Compound; Functional; Remark; Result
F-43m BAs (110) grown on Fm-3m TbN (100), coincidence cell 2; r²SCAN+rVV10; -; "work of separation per unit area 0.674 J m⁻²; shortest film–substrate distance 3.00 Å; dipole potential step across the interface 0.987 eV"
P21/c TaON (100) grown on P63mc ZnO (10-10); r²SCAN+rVV10; -; "work of separation per unit area 1.01 J m⁻²; shortest film–substrate distance 1.91 Å; dipole potential step across the interface 0.378 eV"
Cmcm ScGe (001) grown on P21 AsS2 (100); r²SCAN+rVV10; this method failed a lab check: work of separation; work of separation per unit area 1.78 J m⁻²
P-3m1 PdTe2 (0001) grown on I4/m Ti5Se4 (100), coincidence cell 3; r²SCAN+rVV10; -; "work of separation per unit area 0.642 J m⁻²; shortest film–substrate distance 2.71 Å; Φ(film) − Φ(substrate) 1.40 eV"
I4/mmm In (101) grown on P4/mmm MnPd (001); r²SCAN+rVV10; -; "work of separation per unit area 2.66 J m⁻²; shortest film–substrate distance 2.70 Å; Φ(film) − Φ(substrate) -0.596 eV"
two-layer ZnPSe3 slab; r²SCAN+rVV10; this method failed a lab check: work of separation; separation energy per unit area 0.255 J m⁻²
Fm-3m HfN(100) on Fm-3m TiN(100); r²SCAN+rVV10; -; "work of separation per unit area 1.36 J m⁻²; shortest film–substrate distance 2.33 Å; Φ(film) − Φ(substrate) -0.644 eV"
P-31m Ta2N (0001) grown on P63/mmc Ti2AlC (0001); r²SCAN+rVV10; -; "work of separation per unit area 6.32 J m⁻²; shortest film–substrate distance 2.14 Å; Φ(film) − Φ(substrate) 0.0592 eV"
P41212 SiO2 (001) grown on P63mc GaN (10-10); r²SCAN+rVV10; -; "work of separation per unit area 0.611 J m⁻²; shortest film–substrate distance 1.76 Å; dipole potential step across the interface 0.504 eV"
P63/mmc V2AlC (0001) grown on P-3m1 BaMg2Sb2 (0001); r²SCAN+rVV10; this method failed a lab check: work of separation; work of separation per unit area 2.48 J m⁻²
R-3m Sb2Te2Se (0001) grown on F-43m GaAs (111)A, coincidence cell 2; r²SCAN+rVV10; -; "work of separation per unit area 0.432 J m⁻²; shortest film–substrate distance 3.07 Å; dipole potential step across the interface -0.395 eV"
Pnma PbCl2(001) on R-3c Al2O3(01-12); r²SCAN+rVV10; -; "work of separation per unit area 0.608 J m⁻²; shortest film–substrate distance 2.38 Å; dipole potential step across the interface -0.308 eV"
P42/nmc HfO2 (100) grown on Fd-3m Gd2Sn2O7 (110), coincidence cell 2; r²SCAN+rVV10; -; "work of separation per unit area 1.91 J m⁻²; shortest film–substrate distance 1.96 Å; dipole potential step across the interface 0.190 eV"
Pnnm FeP2 (010) grown on Fddd RuAl2 (101); r²SCAN+rVV10; -; "work of separation per unit area 2.71 J m⁻²; shortest film–substrate distance 2.32 Å; dipole potential step across the interface 0.466 eV"
Fd-3m YIr2(110) on Fm-3m Al(110); r²SCAN+rVV10; -; "work of separation per unit area 4.53 J m⁻²; shortest film–substrate distance 2.36 Å; Φ(film) − Φ(substrate) 0.296 eV"
two-layer CaHBr slab; r²SCAN+rVV10; -; "separation energy per unit area 0.270 J m⁻²; shear stiffness Ks 31.4 GPa/nm; interlayer gap between outermost atomic planes 2.73 Å"
I4/mmm TiAl3(001) on I-42d CuGaS2(110); r²SCAN+rVV10; this method failed a lab check: work of separation; work of separation per unit area 1.89 J m⁻²
P4/nmm HfSiS(001) on C2/m TaAs2(10-1), fit 2; r²SCAN+rVV10; -; "work of separation per unit area 0.529 J m⁻²; shortest film–substrate distance 2.91 Å; Φ(film) − Φ(substrate) -0.349 eV"
Fm-3m Mg2Sn(111) on F-43m InP(100), fit 4; r²SCAN+rVV10; -; "work of separation per unit area 1.19 J m⁻²; shortest film–substrate distance 2.51 Å; dipole potential step across the interface -0.755 eV"
Pnma PtSi (100) grown on Fm-3m Cu (110), coincidence cell 4; r²SCAN+rVV10; -; "work of separation per unit area 3.29 J m⁻²; shortest film–substrate distance 2.28 Å; Φ(film) − Φ(substrate) 0.604 eV"
P42/mnm TiO2 (101) grown on Pbcn AlTaO4 (001), coincidence cell 3; r²SCAN+rVV10; -; "work of separation per unit area 2.93 J m⁻²; shortest film–substrate distance 1.88 Å; dipole potential step across the interface -0.683 eV"
Cmce Ga (001) grown on Fm-3m HfN (100); r²SCAN+rVV10; -; "work of separation per unit area 1.64 J m⁻²; shortest film–substrate distance 2.38 Å; Φ(film) − Φ(substrate) 2.07 eV"
Pbca HfO2 (011) grown on R-3c InF3 (01-12); r²SCAN+rVV10; -; "work of separation per unit area 1.41 J m⁻²; shortest film–substrate distance 2.07 Å; dipole potential step across the interface -0.556 eV"
P4/mmm MnIr (101) grown on P21/c La2Si2O7 (001); r²SCAN+rVV10; this method failed a lab check: work of separation; work of separation per unit area 1.35 J m⁻²